Simulation summary

According to GGA-PBEsol, a Cr dopant on a Mo site in MoSi2Zr3 (Pmc2_1) (1 in 4) has a density of electronic states g(E) within roughly 0.4 eV on either side of the Fermi level of 0.735 states/eV per atom, a spin polarization near the Fermi level of -2.64 %, a total magnetization of the cell of 0.566 μB and a highest spin magnetic moment among all atomic sites of 1.281 μB.